DFT results

orthorhombic Sc₃GeSe₂ [Immm] by r2SCAN -> frequency of the lowest Γ-point optical mode (negative values denote imaginary frequencies) 112.4 cm-1